DFT results

SeO2 (space group P42/mbc), neutral Se vacancy, Se-rich; r2SCAN+rVV10; energy of formation 4.42 eV
tetragonal Ba4RbSb3O (space group I4/mcm), (112) surface plane, top layer a half-occupied layer of Rb2O2, then Ba; r2SCAN+rVV10; occupied surface-state energy referenced to the valence band top 0.20 eV; isotropic part of the surface stress tensor (positive for tension) 0.5 N/m
alpha-bismuth orthoarsenate, H interstitial defect; DD-RSH-CAM; transition level ε(+/-) measured from the VBM 4.51 eV; transition level ε(+/-) measured down from the CBM 1.30 eV
corundum (aluminum(III) oxide), Zr substitutional on Al neighboring a Ti substitutional on Al; PBE0; pair binding energy ((Ti_{Al}-Zr_{Al})•• formed from Ti_{Al}• + Zr_{Al}•, energy released on pairing) -0.35 eV; pair binding energy ((Ti_{Al}-Zr_{Al})• formed from Ti_{Al}× + Zr_{Al}•, energy released on pairing) 0.12 eV; pair binding energy ((Ti_{Al}-Zr_{Al})× formed from Ti_{Al}× + Zr_{Al}×, energy released on pairing) 1.21 eV; pair binding energy ((Ti_{Al}-Zr_{Al})′ formed from Ti_{Al}′ + Zr_{Al}×, energy released on pairing) 1.05 eV; pair binding energy ((Ti_{Al}-Zr_{Al})′′ formed from Ti_{Al}′ + Zr_{Al}′, energy released on pairing) 0.67 eV
pyrochlore yttrium digermanate, missing Y atom; r2SCAN with HSE06 band edges; transition level ε(3+/0) measured from the VBM 0.81 eV; transition level ε(3+/0) measured down from the CBM 4.38 eV; transition level ε(2-/3-) measured from the VBM 1.75 eV; transition level ε(2-/3-) measured down from the CBM 3.44 eV
tetragonal HgAg2SiSe4 (space group I-42m), Ag_Hg + Hg_Ag antisite pair, charge: 0; r2SCAN+rVV10; E_f (close antisite pair) 0.12 eV
Ca3Bi2Te6 (space group R-3m), neutral Ca vacancy, site 6c at 0 0 0.28, Ca-rich; r2SCAN+rVV10; E_f (unrelaxed) 5.07 eV; net magnetic moment change Δμ 0.0 Bohr magnetons
hexagonal yttrium orthoscandate (YScO3) (space group P63cm), Zr substitutional on Sc; r2SCAN with HSE06 band edges; transition level ε(+/0) measured from the VBM 4.04 eV; donor ionization energy (+/0) 0.83 eV; acceptor ionization energy (0/-) 4.55 eV; transition level ε(0/-) measured down from the CBM 0.33 eV
tetragonal RuTiYSi2 (space group I-4m2), (001) surface plane, top layer Y, then Si and, on the other side, top layer Si, then TiRu; r²SCAN; average surface formation energy 2.07 J m⁻²; mean surface stress (fxx + fyy)/2 (tension positive) 0.1 N/m
orthorhombic Sn3Te2S (space group Immm), (001) surface plane, top layer Te, then Sn; r2SCAN+rVV10; surface energy σ 0.44 J m⁻²
Cr (space group Im-3m), dilute Ti solute; r²SCAN (remark: it replaces Cr); E_sol relative to the pure solute element 0.64 eV; dissolution enthalpy under solute-saturated conditions 0.64 eV; volume change 3.9 Å³ per solute atom; impurity magnetic moment 0.7 Bohr magnetons
cubic elemental silicon (Si) (space group Fd-3m), As hopping between interstitial positions, diamond-cubic, 1+ charge state; HSE (remark: In r2SCAN a form with the displaced host atom further from the guest, or the host further rearranged, lies up to 0.1 eV below the lowest compact form); migration barrier for 3D percolation 0.11 eV
orthorhombic PdNi2Fe3 (space group Cmmm), (131) surface plane, top layer PdNi2Fe3, then PdNi2Fe3; r²SCAN; displacement of surface iron atoms away from the middle of the slab -0.01 Å; displacement of surface nickel atoms away from the middle of the slab -0.10 Å; displacement of surface palladium atoms away from the middle of the slab 0.05 Å
monoclinic ZnBa2O3 (space group C2/c); r²SCAN; energy above the convex hull 0.0 meV atom⁻¹; cohesive energy 4.80 eV per atom; crystallographic density Dx 6.17 g/cm^3
orthorhombic SnTi3C (space group Cmcm), (010) surface plane, top layer Sn, then 2 Ti; r²SCAN; displacement of surface tin atoms away from the middle of the slab 0.07 Å
trigonal Bi2Mg2Sr (space group P-3m1), Mg interstitial, in the growth that favours it most; r2SCAN+rVV10 with HSE06 band edges (remark: further charges may be stable); formation energy at the VBM for charge state +2 -0.15 eV; formation energy at the VBM for charge state +1 0.30 eV; formation energy at the VBM for charge state 0 1.04 eV